Simulation summary

With r2SCAN+U, we obtain for a neutral vanadium vacancy defect (Va_V) in Al2O4V in P4_122 a net moment change per monovacancy (ΔM_vac) of 1 μ_B.
Calculations on Mo6N39Ti30W in P-31m with r2SCAN, for its lowest face yield a surface formation energy per unit area of 1.90 J/m2 and a workfunction ϕ of 4.74 eV.
With r2SCAN, we obtain for the (01-15) surface of TiTa4N3 in R-3m a γ_surf of 2.15 J/m2.
Calculations on Cu2ZnSiTe4 in Pna21 with HSE06 yield a mean atomic volume of 27.0 Å³ per atom.
Calculations on barium metagermanate in Cmcm with r2SCAN yield a mean atomic volume of 18.3 Å³ per atom.
With a search for surface states (r2SCAN+rVV10), we obtain for BeHg3Se4 in I-42m (remark: may differ on a face or cut of like energy; a narrow gap among heavy atoms, without spin-orbit coupling) a computed intrusion of empty surface bands into the bulk gap of 0.00 eV, a computed extent of occupied surface states into the band gap of 0.00 eV and a computed total extent of surface states into the band gap of 0.00 eV.
With r2SCAN, we obtain for Cu2In2NiPd3 in C2/m a formation energy per atom of -0.29 eV per atom.
Calculations on Li3NO3SiSr in P-1 with r2SCAN+U ΔSCF, scaled to measurement yield an est. first 4f-to-5d transition energy of Ce(III) in absorption of 2.63 eV.
Calculations on BaNiO2 in I-42d with r2SCAN+U yield a density of 6.16 g/cm3.
With r2SCAN, we obtain for Cu2HgS3SeSi in Cm a mean atomic volume of 20.0 Å³ per atom.
With r2SCAN, we obtain for Fe4Ge2Na in P4_2/mnm (remark: the magnetic order is undecided) a max. atomic moment of 2.76 μ_B, a saturation magnetic polarisation Js of 0.00 T, an abs(P(EF)) of 0.00 % and a FM stabilisation energy against the most favourable competing order of -4 meV per magnetic atom.
With r2SCAN+rVV10, we obtain for CsGa2Pt in R-3m a bulk elastic modulus of 46 GPa.
Calculations on CrMoO9ScV3 in P-3 with HSE06 yield a formation energy per atom of -2.65 eV per atom.
With r2SCAN, we obtain for the (1 0 0) face of Ni8Ru in I4/mmm an electron work function of 4.45 eV.
With the study of a defect in HSE06 (with r2SCAN+rVV10's lattice and size correction), we obtain for a H interstitial (H_i) in F2O2Sn3 in Cmc2_1 a depth of the defect donor level from the conduction band edge (HSE06 hybrid functional) of 0.61 eV, a HSE06 defect acceptor level above the VBM of 0.80 eV, a deepest defect level from the nearest band edge (HSE06) of 0.61 eV and a HSE06 formation energy of H_i⁺ at the VBM (H2 gas reference) of 0.85 eV.
Calculations on the (001) surface of Ca2AlTaO6 in P21/c (against: SiC) with band alignment (HSE06, as a correction to r2SCAN) (remark: from the mean of two faces 1.8 eV apart; about 2.0 eV less on a face of like energy) yield a HSE06 conduction band offset relative to cubic SiC of 3.75 eV.